First-principles data

Calculations on S on As's site next to Sn on Ga's site in zinc-blende GaAs (F-43m) (charge 0, C3v symmetry, local vibrational mode: the only one, 2-fold degenerate) with r2SCAN (remark: the structure may be metastable in r2SCAN) yield a harmonic isotope shift for ³²S → ³⁴S at the S atom of the defect of -6.6 1/cm.
With r2SCAN molecular dynamics, we obtain for the recoil ejection of HfF from the surface of fluorinated (1̄11)-oriented surface of monoclinic-phase HfO₂ with fluorine at 18.3 atoms per square nanometre (kick 25° from the outward normal at a random open azimuth to the group HfF as a whole, which has 3 Hf-O and 4 Hf-F bonds to the surface and whose Hf lies 1.78 Å below the highest atom, 1.31 nm² cell at 0 K, one trajectory after a recoil of 13.0 eV, the departing fragment being the kicked atoms with any ligands that hung on them, less any that have broken away) (remark: may be off, as the trajectory didn't conserve energy well) a m_sph of the departing fragment at t = 18.22 fs of 0.00 μ_B, a m_sph of the departing fragment at t = 35.48 fs of 0.00 μ_B, a m_sph of the departing fragment at t = 53.48 fs of 0.00 μ_B, a m_sph of the departing fragment at t = 74.48 fs of 0.00 μ_B, a m_sph of the departing fragment at t = 101.36 fs of 0.00 μ_B and a m_sph of the departing fragment at t = 140.9 fs of 0.00 μ_B.
With r2SCAN, we obtain for vacancy-assisted zinc migration in dititanium nitride (P4₂/mnm, No. 136) (on Ti's site, paired with a vacancy of Ti) (remark: this method missed its lab check) a Q at fixed vacancy concentration of 1.96 eV.
Calculations on isolated Pd adatom on an unsupported 1T-ZrSe₂ monolayer with dielectric-dependent range-separated hybrid r2SCAN (remark: one charge is never the lowest in HSE06 (negative U); its spin or shape changed in this method; such values missed their lab check) yield a charge-state transition level (+/2+) referenced to the VBM of 0.11 eV, a charge-state transition level (+/2+) under the CBM of 1.71 eV and a (+2/+1) charge transition level relative to the vacuum level of -6.38 eV.